Simulation summary

| Formula | Space group | System | Method | Remark | Result |
|---|---|---|---|---|---|
| lithia | Fm-3m | under uniaxial strain of +0.5% in the [001] direction | PBEsol | - | lowest ω_opt(Γ) (< 0 if imaginary) 447.8 cm^-1; mean κ_lat (T = 300 K) 20.15 W/m-K; κL perpendicular to c at 300 K 20.11 W/m-K; κL,c(300 K) 20.22 W/m-K; orientation-averaged phonon thermal conductivity at 300 K for isotopically pure material 20.80 W/m-K |
| Ga4AlN2As3 | R3m | - | PBEsol | - | lowest ω_opt(Γ) (< 0 if imaginary) 44.31 cm^-1 |
| ordered Cd0.2Zn0.8S0.4Te0.6 | R3m | +0.8% biaxial strain parallel to (10-10) | PBEsol | - | lowest ω_opt(Γ) (< 0 if imaginary) 27.98 cm^-1 |
| sodium tetraiodoindate | I-4 | - | PET-OMat-S+D3(BJ) (machine-learned potential) | - | lowest ω_opt(Γ) (< 0 if imaginary) 24.59 cm^-1 |
| TaPt3 | Pm-3m | - | r2SCAN | - | lowest ω_opt(Γ) (< 0 if imaginary) 97.81 cm^-1 |
| Al7As5Sb2 | I-4m2 | - | PBEsol | - | lowest ω_opt(Γ) (< 0 if imaginary) 47.06 cm^-1 |
| Sr2PtPd3 | R-3m | - | MACE-MPA-0 (machine-learned potential) | - | lowest ω_opt(Γ) (< 0 if imaginary) 78.67 cm^-1 |
| FeB | Cmcm | - | HSE06 | doubtful | lowest ω_opt(Γ) (< 0 if imaginary) 201.0 cm^-1 |